First-principles data

## cubic Al3O12Pr3V2 [#230]
r²SCAN results
density: 5.42 g/cm³

## trigonal N3Pt2Ti4 [#164]
r²SCAN results
density: 9.97 g/cm³
cohesive energy: 6.47 eV/atom
states at Fermi level: 0.369 per eV per atom

## Rh2O3 [R-3c]
r²SCAN results
density: 7.97 g/cm³
energy above competing phases: 7 meV/atom
cohesive energy: 4.77 eV/atom
measured: density = 8.2 g/cm³ (rhombohedral)

## monoclinic Ag2Mg7SnTe10 [#3]
r2SCAN+rVV10 results
density: 4.43 g/cm³
energy above competing phases: 56 meV/atom
cohesive energy: 3.09 eV/atom

## monoclinic FeGaO3 [#12]
r2SCAN+U results
density: 5.28 g/cm³
energy above competing phases: 19 meV/atom
measured: FeGaO3 (orthorhombic, Pna21): density = 5.53 g/cm³ (single crystal, X-ray density, Ga(2-x)Fe(x)O3 with x near 1, X-ray diffraction)

## rhombohedral CaCdSe2 [#166]
r2SCAN+rVV10 results
density: 5.32 g/cm³
energy above competing phases: 56 meV/atom
cohesive energy: 3.71 eV/atom

## cubic As26BiLa27 [#221]
r2SCAN+rVV10 results
density: 6.96 g/cm³
energy above competing phases: 384 meV/atom
cohesive energy: 5.07 eV/atom
states at Fermi level: 0.28 per eV per atom

## NbRhPd2 [I4/mmm]
r²SCAN results
density: 11.29 g/cm³
energy above competing phases: 66 meV/atom
cohesive energy: 5.44 eV/atom
states at Fermi level: 0.46 per eV per atom